DFT results

When an In atom (bonded to 6 O at 2.09 to 2.63 Å) in a-InGaZnO4 at a low density of 5.24 g/cm³ (defect-free, quenched sample 4) is calculated with r²SCAN (remark: such values missed their lab check, which had only other elements; a learned potential made the glass), the quadrupole coupling constant C_Q of ¹¹⁵In is -118 MHz and the EFG tensor asymmetry is 0.67.